DFT results

| Crystal | System | Functional | Remark | Result |
|---|---|---|---|---|
| H/Si(100)-(2×1) at one H per dimer atom | butylphosphonic acid adsorbed, 1.18 nm² supercell, gas pressure 10 Pa | transition-state theory on rev-vdW-DF2//r2SCAN+rVV10 | not checked against measurements | lg θ<sub>eq</sub> for molecular adsorption at 250 °C, with no reactions considered -9.0 |
| InGaZnO<sub>4</sub> in a low-density amorphous state at 5.53 g/cm³ | metal atom (of those within 4 Å) whose 1s level changes most at interstitial H (charge +1) | LAK ΔSCF on r2SCAN geometries | not checked against measurements; a learned potential made the glass; some sites aren't minima in HSE06; some sites include a lasting rearrangement of the glass | 1σ spread of the Zn 2p core-level binding-energy shift over 11 sites where that atom is Zn 0.27 eV |